With transition-state theory on RPBE with r2SCAN+rVV10's prefactor, we obtain for a single Cu adatom on a single pseudomorphic layer of Mo on Ru(0001) (remark: not checked against measurements; the added element's arrangement is assumed) a single-path hopping rate in the most favorable direction at 25 °C of 8.7e+10 s⁻¹.